trigonal ordered Ga$_{0.5}$Al$_{0.5}$Se$_{0.5}$S$_{0.5}$ (P3m1) by PET-OMAD-S+D3(BJ) (machine-learned potential) -> min. optical phonon freq. at Γ (imag. as negative) 52.28 cm-1